Relaxed structures from a DFT study of Al on Y's site next to interstitial O in Y2O3 (Ia-3)

They can include metastable forms and reference structures, such as a clean host or a free molecule. Learned potentials proposed many of the starting structures, and made any amorphous part.

A periodic cell (AlO97Y63, charge -2), relaxed in DD-r2SCAN (26.7% exact exchange):
161
Lattice="0 -10.5661 -10.5661 10.5661 0 10.5661 -10.5661 -10.5661 0" pbc="T T T"
O -1.595 -11.831 -9.41
O -4.131 -14.215 -9.301
O -6.572 -16.997 -8.962
Y -7.922 -18.499 -7.922
Y -4.958 -15.837 -7.927
Y -2.625 -13.217 -7.924
Y -0.343 -10.571 -7.922
O -3.933 -11.719 -6.908
O 1.268 -9.431 -6.885
O -6.568 -14.685 -6.836
O -6.442 -19.54 -6.542
O -4.179 -17.41 -6.544
O -3.652 -14.592 -6.459
O -1.124 -12.178 -6.55
O -8.942 -17.186 -6.419
O -1.597 -9.308 -6.442
Y -5.224 -13.24 -5.585
Y 0 -7.936 -5.624
Y -2.644 -16.208 -5.291
Y -7.921 -15.548 -5.257
Y -2.626 -10.916 -5.281
Y 2.641 -10.228 -5.279
Y -5.276 -18.498 -4.936
Y 0.002 -13.219 -4.933
O -3.692 -9.294 -4.158
O -3.724 -19.881 -4.08
O -6.87 -17.138 -4.098
O -1.61 -14.579 -4.128
O 1.608 -11.841 -4.123
O -1.158 -17.44 -4.001
O -6.413 -14.275 -3.972
O -4.086 -12.167 -4.013
O 1.154 -8.971 -4.014
O -1.155 -6.867 -4.036
O -4.011 -17.018 -3.667
O 1.271 -14.701 -3.682
O -9.279 -14.648 -3.683
O -1.246 -11.731 -3.682
O 4 -9.423 -3.674
Y -4.947 -10.559 -2.65
Y -2.654 -7.914 -2.661
Y -0.347 -5.241 -2.682
Y -2.64 -18.506 -2.647
Y -5.607 -15.863 -2.613
Y -0.349 -15.856 -2.643
Y -7.904 -13.235 -2.568
Y -2.625 -13.186 -2.611
Y 2.639 -13.207 -2.636
Y 0.346 -10.564 -2.636
Y 5.621 -10.571 -2.635
Y 2.636 -7.931 -2.629
O -1.269 -9.397 -1.666
O -1.274 -19.983 -1.588
O 1.261 -17.005 -1.599
O -3.994 -14.689 -1.595
O -6.546 -11.718 -1.566
O 3.995 -11.715 -1.575
O 1.276 -6.403 -1.635
O -1.142 -14.279 -1.272
O 1.151 -12.177 -1.264
O 6.437 -8.965 -1.251
O -4.14 -8.938 -1.288
O 4.124 -6.905 -1.251
O -1.158 -3.652 -1.286
O 3.68 -14.575 -1.155
O -9.408 -12.173 -1.196
O -3.723 -11.806 -1.214
O 6.882 -11.83 -1.155
O 1.596 -9.296 -1.154
O -1.62 -6.506 -1.213
O -1.608 -17.128 -1.147
O -6.834 -14.603 -1.1
Y -0.044 -7.908 -0.359
Y 0 -18.49 -0.347
Y -5.25 -13.186 -0.334
Y 5.26 -13.191 -0.326
Y 2.628 -16.168 0.014
Y -2.634 -15.502 0.014
Y -7.922 -10.913 0.014
Y 2.589 -10.911 0.031
Y -2.613 -10.198 0.027
Y 7.921 -10.223 0.004
Y 2.642 -5.636 0.006
Y -2.656 -4.929 -0.02
Y -0.048 -13.189 0.348
Y -5.285 -7.916 0.337
Y 5.273 -7.938 0.363
Y -0.002 -2.647 0.355
O -1.803 -12.013 0.892
O -1.32 -8.768 1.124
O -3.728 -6.511 1.14
O 1.6 -14.543 1.201
O -6.895 -9.298 1.16
O 3.674 -9.317 1.156
O 1.15 -6.862 1.237
O 6.882 -6.556 1.156
O 1.611 -4.012 1.157
O 1.164 -17.467 1.258
O -4.135 -14.257 1.269
O -6.437 -12.169 1.281
O 4.044 -12.166 1.309
O 9.412 -8.963 1.27
O -1.272 -14.711 1.627
O 1.071 -11.605 1.592
O -4.058 -9.407 1.603
O 6.553 -9.413 1.608
O 4.002 -6.462 1.617
O -1.266 -4.137 1.578
O 1.272 -1.161 1.628
Y 0.338 -15.88 2.636
Y -2.626 -13.123 2.574
Y -5.632 -10.561 2.643
Y 2.575 -7.958 2.609
Y -2.627 -7.949 2.631
Y 7.921 -7.93 2.647
Y 0.342 -5.292 2.633
Y 5.629 -5.28 2.639
Y 2.645 -2.646 2.646
Y 4.956 -10.588 2.663
Y 2.567 -13.151 2.82
Al 0.322 -11.003 3.097
O 1.038 -9.406 3.513
O -4.031 -11.719 3.68
O 9.293 -6.469 3.676
O -1.272 -6.386 3.674
O 4.017 -4.132 3.683
O -1.117 -11.893 3.783
O 4.039 -8.978 4.001
O 6.428 -6.895 4.006
O 1.159 -3.692 4.016
O 1.112 -14.461 4.061
O 1.602 -6.568 4.108
O 6.892 -4.002 4.105
O 3.677 -1.276 4.137
O 1.384 -11.866 4.165
O 3.939 -11.819 4.203
O -1.809 -9.08 4.329
Y -0.061 -7.94 4.916
Y 5.3 -2.641 4.934
Y -2.625 -10.846 5.225
Y 2.58 -10.35 5.245
Y 7.933 -5.604 5.266
Y 2.638 -4.95 5.273
Y 0.165 -13.086 5.552
Y 5.243 -7.943 5.606
O 3.672 -6.549 6.435
O 8.975 -3.979 6.394
O 1.137 -8.99 6.511
O 4.123 -3.681 6.547
O 6.44 -1.594 6.544
O 1.704 -11.805 6.696
O -1.228 -11.693 6.805
O 4.007 -9.405 6.885
O 6.536 -6.428 6.858
Y 2.633 -7.94 7.896
Y 4.936 -5.282 7.922
Y 7.947 -2.621 7.876
Y 0.362 -10.575 7.952
O 6.541 -4.099 8.947
O 4.107 -6.874 9.294
O 1.604 -9.295 9.411

A periodic cell (AlO97Y63, charge +2), relaxed in r2SCAN:
161
Lattice="0 -10.6089 -10.6089 10.6089 0 10.6089 -10.6089 -10.6089 0" pbc="T T T"
O -1.599 -11.868 -9.449
O -4.13 -14.296 -9.335
O -6.569 -17.07 -8.996
Y -7.92 -18.59 -7.987
Y -4.928 -15.911 -7.956
Y -2.638 -13.247 -7.958
Y -0.339 -10.595 -7.964
O -6.536 -14.744 -6.91
O -4.011 -11.74 -6.9
O 1.282 -9.405 -6.922
O -6.474 -19.599 -6.591
O -4.131 -17.528 -6.579
O -9.038 -17.054 -6.611
O -1.147 -12.166 -6.568
O -3.663 -14.63 -6.46
O -1.597 -9.217 -6.457
Y 0.054 -7.934 -5.674
Y -5.258 -13.253 -5.635
Y -2.642 -16.259 -5.296
Y -7.905 -15.538 -5.282
Y -2.638 -10.925 -5.291
Y 2.653 -10.267 -5.309
Y -5.295 -18.571 -4.969
Y -0.006 -13.26 -4.951
O -3.697 -19.954 -4.155
O -6.935 -17.201 -4.178
O -3.707 -9.323 -4.15
O -1.606 -14.637 -4.097
O 1.605 -11.873 -4.131
O 1.13 -8.97 -4.069
O -1.18 -6.873 -4.143
O -1.147 -17.517 -4.023
O -6.451 -14.296 -4.03
O -4.111 -12.208 -4.018
O -4.036 -17.082 -3.697
O -9.332 -14.756 -3.726
O 1.263 -14.752 -3.676
O -1.271 -11.767 -3.678
O 4.017 -9.456 -3.709
Y -2.647 -18.586 -2.668
Y -5.661 -15.921 -2.664
Y -7.965 -13.251 -2.656
Y 2.649 -13.259 -2.652
Y 0.344 -10.608 -2.652
Y 5.638 -10.614 -2.661
Y -2.645 -7.964 -2.669
Y 2.646 -7.957 -2.659
Y -0.345 -5.299 -2.671
Y -0.349 -15.919 -2.633
Y -2.643 -13.25 -2.626
Y -4.96 -10.607 -2.649
O -1.26 -20.046 -1.595
O 1.267 -17.066 -1.56
O -4.045 -14.772 -1.625
O -6.583 -11.768 -1.613
O 4.02 -11.765 -1.603
O -1.275 -9.451 -1.623
O 1.264 -6.47 -1.627
O -9.447 -12.208 -1.279
O -4.12 -9.002 -1.279
O 6.458 -9.007 -1.289
O 4.127 -6.916 -1.295
O -1.149 -3.7 -1.284
O -1.628 -17.212 -1.165
O -6.921 -14.642 -1.17
O 1.133 -12.251 -1.239
O 6.914 -11.883 -1.169
O 1.607 -9.345 -1.176
O -1.606 -6.58 -1.199
O 3.664 -14.624 -1.121
O -1.185 -14.353 -1.143
O -3.707 -11.892 -1.148
Y -0.005 -7.959 -0.352
Y -0.013 -18.525 -0.287
Y -5.323 -13.261 -0.347
Y 5.317 -13.255 -0.34
Y -2.753 -15.654 -0.071
Y 2.679 -16.267 -0.01
Y -7.964 -10.953 -0.006
Y 2.659 -10.949 0.001
Y -2.642 -10.288 -0.007
Y 7.962 -10.275 -0.03
Y 2.632 -5.644 -0.007
Y -2.643 -4.958 -0.008
Y -5.274 -7.957 0.337
Y 5.254 -7.978 0.308
Y 0.001 -2.649 0.342
Y 0.064 -13.28 0.369
O -1.588 -11.993 1.147
O -6.911 -9.325 1.148
O 6.856 -6.614 1.138
O 3.68 -9.343 1.164
O -3.676 -6.586 1.154
O 1.606 -4.025 1.16
O 1.582 -14.74 1.339
O -4.122 -14.323 1.261
O -6.463 -12.22 1.276
O 4.156 -12.211 1.281
O -1.15 -9.048 1.265
O 9.428 -8.988 1.284
O 1.143 -6.914 1.267
O 1.124 -17.326 1.415
O 1.293 -11.803 1.613
O -4.021 -9.471 1.599
O 6.558 -9.471 1.581
O 4.012 -6.466 1.595
O -1.273 -4.136 1.605
O 1.273 -1.143 1.615
O -1.382 -15.046 1.811
Y -5.656 -10.608 2.642
Y 7.85 -8.03 2.588
Y 5.621 -5.31 2.649
Al 1.062 -15.895 2.667
Y -2.74 -13.21 2.695
Y 2.716 -13.218 2.691
Y -0.333 -10.624 2.656
Y 4.957 -10.605 2.666
Y -2.64 -7.97 2.654
Y 2.638 -7.954 2.651
Y 0.336 -5.305 2.653
Y 2.638 -2.655 2.654
O -0.823 -15.625 3.027
O 9.206 -6.279 3.436
O -4.045 -11.761 3.702
O 1.275 -9.467 3.695
O -1.273 -6.475 3.699
O 4.015 -4.148 3.704
O 1.236 -14.422 3.942
O -1.168 -12.249 4.008
O 4.145 -8.992 4.032
O 6.476 -6.909 4.034
O 1.144 -3.695 4.039
O -1.598 -9.355 4.14
O 1.605 -6.584 4.146
O 6.873 -4.015 4.148
O 3.686 -1.266 4.144
O 3.72 -11.878 4.169
Y 0.001 -7.962 4.962
Y 5.266 -2.643 4.981
Y -2.644 -10.956 5.319
Y 2.649 -10.26 5.318
Y 2.633 -4.966 5.312
Y 7.868 -5.595 5.36
Y 0.007 -13.296 5.598
Y 5.283 -7.955 5.656
O 1.598 -11.902 6.433
O 3.683 -6.576 6.483
O 8.992 -4.018 6.454
O 1.16 -9.004 6.59
O 4.131 -3.694 6.596
O 6.464 -1.612 6.577
O -1.257 -11.782 6.894
O 4.025 -9.443 6.928
O 6.564 -6.444 6.923
Y 0.338 -10.608 7.958
Y 2.638 -7.961 7.971
Y 4.944 -5.299 7.971
Y 7.964 -2.645 7.957
O 6.571 -4.141 9
O 4.142 -6.91 9.348
O 1.589 -9.307 9.496

A periodic cell (AlO97Y63), relaxed in r2SCAN:
161
Lattice="0 -10.6089 -10.6089 10.6089 0 10.6089 -10.6089 -10.6089 0" pbc="T T T"
O -1.601 -11.894 -9.456
O -4.143 -14.31 -9.339
O -6.576 -17.085 -8.996
Y -7.952 -18.581 -7.954
Y -4.959 -15.918 -7.958
Y -2.651 -13.269 -7.959
Y -0.345 -10.616 -7.952
O -6.587 -14.766 -6.919
O -4.034 -11.786 -6.916
O 1.279 -9.462 -6.907
O -6.451 -19.641 -6.581
O -4.147 -17.529 -6.581
O -1.163 -12.227 -6.58
O -9.009 -17.199 -6.464
O -3.699 -14.647 -6.468
O -1.615 -9.337 -6.461
Y -5.309 -13.268 -5.651
Y -0.015 -7.963 -5.648
Y -2.653 -16.26 -5.302
Y -7.965 -15.576 -5.312
Y -2.658 -10.957 -5.312
Y 2.659 -10.277 -5.305
Y -5.307 -18.57 -4.958
Y 0.003 -13.258 -4.961
O -1.61 -14.634 -4.15
O -3.71 -9.309 -4.18
O -3.698 -19.936 -4.132
O -6.921 -17.193 -4.139
O 1.611 -11.879 -4.145
O -1.183 -6.895 -4.054
O -1.17 -17.52 -4.031
O -6.48 -14.306 -4.041
O -4.155 -12.21 -4.037
O 1.166 -8.991 -4.026
O -4.044 -17.07 -3.7
O -9.358 -14.755 -3.713
O 1.277 -14.742 -3.692
O -1.275 -11.763 -3.699
O 4.028 -9.45 -3.692
Y -5.664 -15.911 -2.656
Y -7.984 -13.259 -2.67
Y -4.96 -10.593 -2.667
Y 0.344 -10.603 -2.651
Y -2.653 -7.948 -2.671
Y -0.348 -5.316 -2.667
Y -2.668 -18.542 -2.626
Y -0.353 -15.901 -2.646
Y -2.662 -13.259 -2.642
Y 2.654 -13.254 -2.649
Y 5.647 -10.611 -2.645
Y 2.659 -7.952 -2.633
O -1.287 -20.041 -1.6
O 1.279 -17.063 -1.603
O -4.057 -14.751 -1.622
O -6.6 -11.755 -1.63
O 4.029 -11.766 -1.601
O -1.271 -9.434 -1.613
O 1.293 -6.434 -1.588
O -1.175 -14.294 -1.266
O -9.461 -12.21 -1.271
O 1.16 -12.21 -1.269
O -4.138 -8.988 -1.284
O 6.448 -9.017 -1.266
O -1.155 -3.702 -1.298
O -1.585 -17.149 -1.194
O -6.977 -14.641 -1.213
O 3.698 -14.641 -1.162
O -3.71 -11.862 -1.183
O 6.914 -11.891 -1.159
O 1.607 -9.325 -1.154
O 4.161 -6.901 -1.223
O -1.603 -6.577 -1.172
Y -5.379 -13.259 -0.406
Y -0.023 -18.546 -0.336
Y 5.303 -13.263 -0.343
Y 0.02 -7.938 -0.339
Y 2.654 -16.262 0.004
Y -2.701 -15.594 0.028
Y -7.97 -10.949 0.008
Y 2.657 -10.937 0.01
Y -2.65 -10.274 -0.006
Y 7.952 -10.262 0.011
Y 2.73 -5.637 0.048
Y -2.649 -4.963 -0.005
Y -0.008 -13.266 0.343
Y -5.3 -7.962 0.346
Y 0.005 -2.663 0.343
Y 5.366 -7.925 0.389
O 7.146 -6.785 0.97
O 1.603 -14.646 1.159
O -3.928 -13.898 1.158
O -1.598 -11.879 1.19
O -6.903 -9.346 1.165
O 3.697 -9.304 1.177
O -3.692 -6.581 1.155
O 1.625 -4.041 1.161
O 1.165 -17.532 1.279
O -4.91 -15.005 1.255
O -6.47 -12.216 1.258
O 4.139 -12.221 1.273
O -1.146 -8.982 1.271
O 9.454 -9.012 1.29
O 1.239 -6.909 1.285
O -1.268 -14.769 1.628
O 1.279 -11.763 1.611
O -4.02 -9.458 1.606
O 6.576 -9.488 1.638
O -1.262 -4.157 1.6
O 1.288 -1.19 1.625
O 4.216 -6.389 1.823
Y 0.342 -15.93 2.648
Y -5.623 -10.633 2.644
Y -0.318 -10.574 2.649
Y 7.93 -7.935 2.62
Y 2.689 -2.691 2.624
Y 2.643 -13.266 2.652
Y 4.953 -10.623 2.655
Y -2.648 -7.953 2.651
Y 2.712 -7.931 2.695
Y 0.362 -5.309 2.657
Y -2.534 -13.253 2.759
Al 5.392 -5.332 2.918
O -3.992 -11.779 3.729
O 1.295 -9.427 3.704
O -1.27 -6.457 3.691
O 9.299 -6.468 3.7
O 4.094 -4.297 3.698
O 6.225 -6.718 3.874
O 6.77 -4.124 3.916
O 1.144 -14.31 4.028
O 4.157 -9.031 4.048
O 1.194 -3.695 4.027
O -1.107 -12.168 4.066
O -1.604 -9.322 4.146
O 3.718 -1.328 4.14
O 3.683 -11.897 4.153
O 1.605 -6.573 4.166
Y 5.325 -2.68 4.936
Y 0 -7.948 4.97
Y 7.902 -5.621 5.235
Y -2.644 -10.925 5.332
Y 2.65 -10.265 5.313
Y 2.648 -4.97 5.327
Y 5.275 -7.931 5.623
Y 0.008 -13.253 5.661
O 8.94 -4.015 6.387
O 1.593 -11.872 6.467
O 3.683 -6.582 6.478
O 1.154 -8.998 6.59
O 4.153 -3.696 6.572
O 6.464 -1.623 6.569
O -1.279 -11.766 6.934
O 4.028 -9.427 6.908
O 6.569 -6.449 6.853
Y 0.332 -10.595 7.971
Y 2.645 -7.957 7.972
Y 4.958 -5.304 7.958
Y 7.948 -2.653 7.956
O 6.579 -4.156 8.998
O 4.152 -6.914 9.339
O 1.593 -9.326 9.468

A periodic cell (AlO97Y63, charge -2), relaxed in r2SCAN:
161
Lattice="0 -10.6089 -10.6089 10.6089 0 10.6089 -10.6089 -10.6089 0" pbc="T T T"
O -1.602 -11.881 -9.451
O -4.15 -14.273 -9.337
O -6.6 -17.064 -8.997
Y -7.954 -18.575 -7.954
Y -4.979 -15.901 -7.959
Y -2.636 -13.271 -7.956
Y -0.344 -10.614 -7.954
O -6.597 -14.746 -6.863
O -3.946 -11.763 -6.936
O 1.275 -9.471 -6.914
O -6.466 -19.619 -6.57
O -4.198 -17.481 -6.573
O -1.127 -12.228 -6.578
O -3.666 -14.649 -6.483
O -1.604 -9.344 -6.466
O -8.978 -17.258 -6.443
Y -5.245 -13.294 -5.605
Y 0 -7.968 -5.646
Y -2.655 -16.272 -5.313
Y -7.953 -15.612 -5.279
Y -2.636 -10.959 -5.303
Y 2.652 -10.27 -5.301
Y -5.297 -18.572 -4.956
Y 0.002 -13.273 -4.954
O -3.707 -9.33 -4.176
O -3.739 -19.959 -4.1
O -6.898 -17.21 -4.117
O -1.616 -14.636 -4.147
O 1.615 -11.891 -4.142
O -1.158 -6.895 -4.05
O -1.161 -17.511 -4.016
O -6.437 -14.333 -3.986
O -4.105 -12.215 -4.028
O 1.157 -9.007 -4.029
O -4.026 -17.085 -3.682
O 1.278 -14.763 -3.696
O -9.317 -14.707 -3.698
O -1.253 -11.776 -3.697
O 4.014 -9.464 -3.688
Y -2.651 -18.581 -2.658
Y -0.349 -15.92 -2.654
Y -4.968 -10.601 -2.66
Y -2.665 -7.946 -2.671
Y -0.348 -5.263 -2.692
Y -5.629 -15.928 -2.624
Y -7.936 -13.289 -2.578
Y 2.651 -13.26 -2.647
Y -2.636 -13.239 -2.621
Y 0.347 -10.607 -2.647
Y 5.643 -10.614 -2.646
Y 2.647 -7.963 -2.64
O -1.276 -9.437 -1.671
O -1.281 -20.066 -1.595
O 1.268 -17.071 -1.606
O -4.008 -14.75 -1.602
O -6.574 -11.764 -1.573
O 4.009 -11.76 -1.582
O 1.283 -6.427 -1.643
O -1.145 -14.337 -1.279
O 1.153 -12.227 -1.273
O -4.158 -8.974 -1.294
O 6.461 -9.001 -1.258
O 4.143 -6.933 -1.258
O -1.161 -3.667 -1.293
O 3.695 -14.632 -1.157
O -9.448 -12.223 -1.203
O -3.737 -11.856 -1.216
O 6.909 -11.88 -1.157
O 1.603 -9.332 -1.157
O -1.627 -6.535 -1.214
O -1.615 -17.199 -1.15
O -6.861 -14.66 -1.102
Y -0.044 -7.941 -0.359
Y 0 -18.565 -0.348
Y -5.271 -13.239 -0.335
Y 5.282 -13.244 -0.326
Y 2.638 -16.233 0.015
Y -2.645 -15.566 0.014
Y -7.954 -10.956 0.015
Y 2.6 -10.954 0.03
Y 7.953 -10.265 0.004
Y -2.622 -10.239 0.028
Y 2.652 -5.658 0.005
Y -2.667 -4.95 -0.02
Y -0.048 -13.243 0.347
Y -5.307 -7.948 0.338
Y 5.294 -7.97 0.364
Y -0.002 -2.657 0.356
O -1.809 -12.061 0.897
O -1.317 -8.81 1.135
O -3.743 -6.54 1.143
O 1.608 -14.599 1.205
O 3.688 -9.353 1.159
O -6.922 -9.334 1.162
O 1.152 -6.889 1.243
O 6.91 -6.584 1.159
O 1.617 -4.026 1.159
O 1.167 -17.538 1.264
O -4.153 -14.315 1.276
O -6.461 -12.218 1.288
O 4.061 -12.215 1.316
O 9.452 -8.998 1.277
O -1.279 -14.772 1.633
O 1.074 -11.648 1.591
O 6.581 -9.454 1.615
O -4.071 -9.447 1.61
O 4.016 -6.486 1.623
O -1.273 -4.157 1.584
O 1.278 -1.164 1.635
Y 0.337 -15.944 2.646
Y -2.637 -13.177 2.585
Y -2.636 -7.983 2.641
Y 2.586 -7.989 2.62
Y 0.342 -5.313 2.644
Y 5.651 -5.301 2.649
Y -5.654 -10.604 2.654
Y 4.977 -10.631 2.673
Y 7.953 -7.962 2.658
Y 2.656 -2.657 2.657
Y 2.578 -13.206 2.831
Al 0.32 -11.045 3.105
O 1.043 -9.441 3.525
O -4.046 -11.765 3.696
O 9.328 -6.493 3.692
O -1.279 -6.41 3.689
O 4.031 -4.151 3.697
O -1.124 -11.94 3.797
O 4.057 -9.014 4.017
O 6.451 -6.923 4.02
O 1.162 -3.707 4.03
O 1.114 -14.521 4.077
O 1.609 -6.596 4.127
O 6.919 -4.018 4.124
O 1.391 -11.915 4.179
O 3.957 -11.867 4.223
O 3.692 -1.283 4.156
O -1.814 -9.118 4.344
Y -0.061 -7.97 4.937
Y 5.322 -2.652 4.955
Y -2.636 -10.891 5.245
Y 2.59 -10.389 5.264
Y 7.965 -5.626 5.288
Y 2.649 -4.971 5.294
Y 0.167 -13.139 5.576
Y 5.265 -7.975 5.628
O 9.011 -3.994 6.418
O 1.141 -9.026 6.538
O 3.687 -6.577 6.459
O 4.142 -3.696 6.576
O 6.464 -1.601 6.573
O 1.713 -11.854 6.721
O -1.233 -11.74 6.833
O 4.021 -9.446 6.914
O 6.564 -6.452 6.887
Y 2.645 -7.972 7.929
Y 7.979 -2.632 7.907
Y 0.363 -10.617 7.985
Y 4.957 -5.303 7.954
O 6.57 -4.118 8.983
O 4.126 -6.902 9.33
O 1.61 -9.332 9.45
